{"formula": "Zr2Si (zirconium silicide)", "sg": "I4/mcm", "case": "Li dopant on a Si site (LiSi), 1 out of 8", "xc": "r2SCAN meta-GGA", "unit cell dimension a [angstrom]": 6.620, "c-axis length [angstrom]": 5.347, "average distance from the impurity site to the 10 nearest atoms [angstrom]": 2.835, "relative change in mean atomic volume [%]": 0.660}
{"formula": "roquesite (CuInS2)", "case": "Bi dopant on an In site (BiIn), 1 out of 8", "xc": "r2SCAN meta-GGA", "unit cell dimension a [angstrom]": 5.553, "c-axis length [angstrom]": 11.20, "average distance from the impurity site to the 4 nearest atoms [angstrom]": 2.694, "relative change in mean atomic volume [%]": 1.740}
{"formula": "YRh2B2C", "sg": "Fmmm", "xc": "GGA-PBEsol", "unit cell dimension a [angstrom]": 5.301, "cell length b [angstrom]": 5.301, "c-axis length [angstrom]": 10.29, "volumetric mass density [g cm⁻³]": 7.546, "mean NN distance [angstrom]": 1.910, "average distance between Y and its 4 nearest neighbours [angstrom]": 2.650}
{"formula": "TiV2NiSi2 (titanium vanadium nickel silicide)", "sg": "R-3m", "xc": "r2SCAN meta-GGA", "unit cell dimension a [angstrom]": 3.726, "c-axis length [angstrom]": 23.23}
{"formula": "Ba2La2Co4O11", "sg": "Pmmm", "xc": "GGA-PBEsol", "unit cell dimension a [angstrom]": 3.794, "cell length b [angstrom]": 7.529, "c-axis length [angstrom]": 7.895}
{"formula": "Ba5NbN4F2", "sg": "Amm2", "xc": "r2SCAN meta-GGA", "unit cell dimension a [angstrom]": 7.936, "cell length b [angstrom]": 10.39, "c-axis length [angstrom]": 6.358}
{"formula": "1T-TiSe2", "sg": "P-3m1", "case": "Cd dopant on a Ti site (CdTi), 1 out of 9", "xc": "r2SCAN+D3(BJ)", "unit cell dimension a [angstrom]": 3.574, "c-axis length [angstrom]": 5.971, "average distance from the impurity site to the 6 nearest atoms [angstrom]": 2.727, "relative change in mean atomic volume [%]": 1.009}
{"formula": "Ca3Zn8In3 intermetallic", "sg": "C2/m", "case": "Si dopant on an In site (SiIn) (8-fold site), 1 out of 6", "xc": "r2SCAN meta-GGA", "unit cell dimension a [angstrom]": 13.75, "cell length b [angstrom]": 9.847, "c-axis length [angstrom]": 4.330, "average distance from the impurity site to the 8 nearest atoms [angstrom]": 2.833, "relative change in mean atomic volume [%]": -1.956}
{"formula": "HfTaSe3Te", "sg": "P3m1", "xc": "r2SCAN+D3(BJ)", "unit cell dimension a [angstrom]": 3.670, "c-axis length [angstrom]": 12.77}
{"formula": "ZnBr2 (zinc bromide)", "sg": "I-42d", "case": "Hg dopant on a Zn site (HgZn), 1 out of 10", "xc": "r2SCAN meta-GGA", "unit cell dimension a [angstrom]": 5.829, "c-axis length [angstrom]": 10.79, "average distance from the impurity site to the 4 nearest atoms [angstrom]": 2.654, "relative change in mean atomic volume [%]": 1.530}
{"formula": "Fe2Co3Ni2 intermetallic", "sg": "R3m", "case": "Rh dopant on a Co site (RhCo) (next to 9 Co and 3 Fe), 16.7% Rh doping", "xc": "r2SCAN meta-GGA", "unit cell dimension a [angstrom]": 2.524, "average distance from the impurity site to the 12 nearest atoms [angstrom]": 2.573, "relative change in mean atomic volume [%]": 3.163}
{"formula": "Hf5S6Te4", "sg": "P3m1", "case": "Se substituting for S (site 2 of 6), 1 in 18", "xc": "r2SCAN+D3(BJ)", "unit cell dimension a [angstrom]": 3.754, "c-axis length [angstrom]": 31.43, "average distance from the impurity site to the 3 nearest atoms [angstrom]": 2.689, "relative change in mean atomic volume [%]": 0.467}
{"formula": "In2Au2Sn intermetallic", "sg": "P-3m1", "xc": "r2SCAN meta-GGA", "unit cell dimension a [angstrom]": 4.567, "c-axis length [angstrom]": 6.584, "volumetric mass density [g cm⁻³]": 10.37, "mean NN distance [angstrom]": 2.821, "minimum atomic pair distance r_min [angstrom]": 2.779}
{"formula": "Pt3ZrTeSe7", "sg": "P3m1", "case": "Br dopant on a Se site (BrSe) (site 7 of 7), 1 out of 21", "xc": "r2SCAN+D3(BJ)", "unit cell dimension a [angstrom]": 3.777, "c-axis length [angstrom]": 22.47, "average distance from the impurity site to the 3 nearest atoms [angstrom]": 2.705, "relative change in mean atomic volume [%]": 1.370}
{"formula": "KOsOBr4", "case": "Ba dopant on a K site (BaK) in a sheet, 1 out of 4", "xc": "r2SCAN meta-GGA", "unit cell dimension a [angstrom]": 3.701, "cell length b [angstrom]": 7.704, "vertical distance between the top and bottom atoms [angstrom]": 3.599, "average distance from the impurity site to the 16 nearest atoms [angstrom]": 3.667, "change in the in-plane area per atom [%]": -0.760}
{"formula": "CaZnAsH", "sg": "Cmc21", "xc": "r2SCAN meta-GGA", "unit cell dimension a [angstrom]": 4.120, "cell length b [angstrom]": 7.131, "c-axis length [angstrom]": 9.737, "volumetric mass density [g cm⁻³]": 4.211, "mean NN distance [angstrom]": 2.077, "average distance between As and its 3 nearest neighbours [angstrom]": 2.486}
{"formula": "Au5AgSb", "sg": "P4/mmm", "case": "As substituting for Sb, 1 in 4", "xc": "r2SCAN meta-GGA", "unit cell dimension a [angstrom]": 4.050, "c-axis length [angstrom]": 8.294, "average distance from the impurity site to the 8 nearest atoms [angstrom]": 2.811, "relative change in mean atomic volume [%]": -1.139}
{"formula": "FePd3 intermetallic", "sg": "I4/mmm", "xc": "GGA-PBEsol", "unit cell dimension a [angstrom]": 3.834, "c-axis length [angstrom]": 7.618}
{"formula": "SnSi5CGe5", "sg": "Pmm2", "xc": "r2SCAN meta-GGA", "unit cell dimension a [angstrom]": 3.822, "cell length b [angstrom]": 3.848, "c-axis length [angstrom]": 16.48}
{"formula": "Fe13Ge3 (iron germanide)", "sg": "Pm-3m", "case": "Ga dopant on a Fe site (GaFe) (site 4 of 4), 1 out of 26", "xc": "GGA-PBEsol", "unit cell dimension a [angstrom]": 5.656, "average distance from the impurity site to the 8 nearest atoms [angstrom]": 2.519, "relative change in mean atomic volume [%]": 1.563}
{"formula": "Sr3Bi2 intermetallic", "sg": "R-3c", "case": "Se dopant on a Bi site (SeBi), 1 out of 12", "xc": "r2SCAN meta-GGA", "unit cell dimension a [angstrom]": 8.419, "c-axis length [angstrom]": 22.32, "average distance from the impurity site to the 6 nearest atoms [angstrom]": 3.200, "relative change in mean atomic volume [%]": -1.548}
{"formula": "CuIn2AsTe2", "sg": "I-4m2", "xc": "r2SCAN meta-GGA", "unit cell dimension a [angstrom]": 4.383, "c-axis length [angstrom]": 18.57}
{"formula": "HfIr3B4", "sg": "P-3", "xc": "r2SCAN meta-GGA", "unit cell dimension a [angstrom]": 7.581, "c-axis length [angstrom]": 3.507}
{"formula": "Co4Ag5Cu3 intermetallic", "sg": "P3m1", "case": "Fe dopant on a Cu site (FeCu) (site 3 of 3), 16.7% Fe doping", "xc": "r2SCAN meta-GGA", "unit cell dimension a [angstrom]": 2.714, "c-axis length [angstrom]": 26.19, "average distance from the impurity site to the 12 nearest atoms [angstrom]": 2.654, "relative change in mean atomic volume [%]": 0.306}
{"formula": "BaSrCu2Si2 (barium strontium copper silicide)", "sg": "P-3m1", "xc": "r2SCAN meta-GGA", "unit cell dimension a [angstrom]": 4.133, "c-axis length [angstrom]": 9.684, "volumetric mass density [g cm⁻³]": 4.731, "mean NN distance [angstrom]": 2.722, "minimum atomic pair distance r_min [angstrom]": 2.386}
{"formula": "Hf2AlGe4 (hafnium aluminum germanide)", "sg": "P-4m2", "case": "Zn dopant on an Al site (ZnAl), 12.5% Zn doping", "xc": "r2SCAN meta-GGA", "unit cell dimension a [angstrom]": 3.744, "c-axis length [angstrom]": 9.278, "average distance from the impurity site to the 4 nearest atoms [angstrom]": 2.470, "relative change in mean atomic volume [%]": -0.224}
{"formula": "MnFePd3Ni3 intermetallic", "sg": "P4mm", "xc": "GGA-PBEsol", "unit cell dimension a [angstrom]": 3.723, "c-axis length [angstrom]": 7.216}
{"formula": "CsHg intermetallic", "sg": "P-1", "xc": "r2SCAN meta-GGA", "unit cell dimension a [angstrom]": 7.288, "cell length b [angstrom]": 7.593, "c-axis length [angstrom]": 7.685, "volumetric mass density [g cm⁻³]": 5.673, "mean NN distance [angstrom]": 3.465, "average distance between Cs and its 13 nearest neighbours [angstrom]": 4.297, "lab value": "density = 5.91 g/cm³ (KHg type, triclinic)"}
{"formula": "W2MoAl3N6 (tungsten molybdenum aluminum nitride)", "sg": "P3m1", "xc": "r2SCAN meta-GGA", "unit cell dimension a [angstrom]": 3.012, "c-axis length [angstrom]": 17.00}
{"formula": "wurtzite ZnS", "case": "Rh dopant on a Zn site (RhZn), 1 out of 18", "xc": "r2SCAN meta-GGA", "unit cell dimension a [angstrom]": 3.810, "c-axis length [angstrom]": 6.254, "average distance from the impurity site to the 4 nearest atoms [angstrom]": 2.382, "relative change in mean atomic volume [%]": 0.375}
{"formula": "chalcopyrite ZnSnAs2", "case": "Te dopant on a Zn site (TeZn), 1 out of 8", "xc": "r2SCAN meta-GGA", "unit cell dimension a [angstrom]": 5.932, "c-axis length [angstrom]": 11.97, "average distance from the impurity site to the 4 nearest atoms [angstrom]": 2.853, "relative change in mean atomic volume [%]": 4.090}
{"formula": "BaIn2Te4", "sg": "Cccm", "case": "Cl substituting for Te (site 1 of 2), 1 in 16", "xc": "r2SCAN meta-GGA", "unit cell dimension a [angstrom]": 7.246, "cell length b [angstrom]": 12.19, "c-axis length [angstrom]": 12.29, "average distance from the impurity site to the 2 nearest atoms [angstrom]": 2.742, "relative change in mean atomic volume [%]": -0.707}